First-principles data

r²SCAN+D3(BJ) predicts that Au1 C6 F5 in #63 has a b lattice parameter of 11.22 Å, a lattice parameter c of 5.421 Å, a volumetric mass density of 3.950 g cm⁻³ and an average distance from each atom to its closest neighbor of 1.416 Å.
When FePd3 (Pm-3m) at ambient pressure is measured, the ordered moment is 2.86 μB (for Fe, ordered alloy, neutron diffraction). DFT-HSE06 predicts that L12 FePd3 (pressure: 5 GPa) has a N(E) within ~0.2 eV of EF of 0.319 states/eV per atom, a spin polarization near the Fermi level of -51.53 % and a largest local magnetic moment (spin contribution) of 3.829 μB.
PBEsol+SOC gives VCo3B2 in P6/mmm a N(E) within ~0.2 eV of EF of 0.829 states/eV per atom.
DFT-PBEsol gives Ga1 Pd6 Te1 in #123 a N(E) within ~0.2 eV of EF of 0.581 states/eV per atom, a polycrystalline shear modulus in the Voigt-Reuss-Hill approximation of 49.89 GPa, an aggregate Young's modulus Y (VRH) of 136.7 GPa, a stiffness matrix element C11 of 223.3 GPa, a stiffness matrix element C12 of 146.9 GPa and a stiffness matrix element C13 of 152.9 GPa.
DFT-PBEsol gives Pb5CdSeTe5 in P3m1 (-1.6% biaxial strain in the (0001) plane) a directionally averaged hole effective mass (harmonic mean) of 0.187 m_0, a strain energy Es of 3.297 meV/atom and a mean in-plane stress σ∥ (positive = tensile) of -1.045 GPa.
DFT-PBEsol predicts that LiNiS2 in C2/m (at 6 GPa) has a N(E) within ~0.4 eV of EF of 0.587 states/eV per atom.
MACE-MPA-0 (machine-learned potential) gives Pb7SnS6Se2 in P2/m (+3% biaxial strain in the (100) plane, other dimensions held) a strain energy Es of 16.52 meV/atom and a mean in-plane stress σ∥ (positive = tensile) of 2.940 GPa.
DFT-PBEsol predicts that Ca2 O8 Sn1 Ti2 in #12 (+3% [001] uniaxial strain) (remark: doubtful) has an electron band mass of 2.02 m_0.
Experimentally, Mn1 S2 (pyrite, Pa-3) has an ordered moment of 5 μB (for Mn). r²SCAN+SOC gives Mn1 S2 in #186 (parallel spins) a largest local magnetic moment (spin contribution) of 3.106 μB and a maximum on-site orbital magnetic moment (absolute value) of 0.001 μB.
DFT-HSE06 predicts that Al2 O6 Te1 in #162 ((11-20) plane strained biaxially by +3%) has a calculated lowest direct band-gap energy E_dir of 3.281 eV, a directionally averaged hole effective mass (harmonic mean) of 0.969 m_0, a strain energy Es of 24.30 meV/atom and a mean in-plane stress σ∥ (positive = tensile) of 13.73 GPa.
DFT-r2SCAN predicts that Fe1 Pt1 Ta3 in #67 (with the lattice vectors of Ta3FeNi) has a magnetic moment of 0.4 μ_B/atom.
SevenNet-l3i5+D3(BJ) (machine-learned potential) gives As4 B1 Ga3 in #8 a bulk modulus B of 55 GPa.
DFT (LDA) gives C2H4O2SSe in Pc (-1% uniaxial strain along [010]) a calculated electronic band gap of 3.0 eV.
DFT-r2SCAN gives Ga1 Sr2 Te4 in #11 a cell volume per atom of 34 A^3/atom.
As measured, In1 Pt1 U1 (P-62m) has a saturation moment per atom of 0.0833 μB (Fe2P type, polycrystal, 4.2 K, spontaneous moment). DFT-r2SCAN predicts that In1 Pt1 U1 in #189 has a magnetic moment of 0.8 μ_B/atom.
SevenNet-0 (machine-learned potential) gives CoPtCu2Al4 in P4mm a stiffness matrix element C44 of 31.82 GPa, a polycrystalline Poisson's ratio ν (Hill average) of 0.436, a longitudinal wave speed cL in a polycrystal of 4.606 km s⁻¹, a vt (polycrystal) of 1.550 km s⁻¹ and a Debye temperature from elastic constants of 221.8 K.
SevenNet-l3i5 (machine-learned potential) gives Al2 C1 S1 in #122 a stiffness matrix element C44 of 76.03 GPa, a polycrystalline Poisson's ratio ν (Hill average) of 0.305, a longitudinal wave speed cL in a polycrystal of 8.454 km s⁻¹, a vt (polycrystal) of 4.479 km s⁻¹ and a Debye temperature from elastic constants of 596.8 K.
PET-OMat-S (machine-learned potential) predicts that Pd4Co4Si3Ge in Pm has a lowest optical-branch frequency at the BZ center (negative for an imaginary mode) of 74.34 cm^-1.
DFT-HSE06 predicts that H3 Hg1 K1 in #221 has a cell volume per atom of 14 A^3/atom.
PET-OMAD-S (machine-learned potential) predicts that CsGeBiCl6 in P312 has a cell volume per atom of 35 A^3/atom.
WC gives Ag2 As2 S7 in #12 a N(E) within ~0.4 eV of EF of 0.712 states/eV per atom.
DFT-HSE06 predicts that Cd2 Fe1 Pt3 in #123 (with the lattice vectors of FePt3Zn2) has a magnetic moment of 0.7 μ_B/atom.
DFT-r2SCAN predicts that Al3 As6 Ga4 P1 in #160 has an enthalpy of formation of -0.5 eV/atom.
DFT-r2SCAN gives Fe5 Ge1 Pb2 in #139 (remark: doubtful: it includes the strain energy of another functional's geometry) an enthalpy of formation of 0.6 eV/atom.